Formula  Symmetry  Theory  Formation energy from the elements [eV per atom]
orthorhombic Sc2LiAgTe4  Ima2, no. 46  DFT-PBEsol  -0.95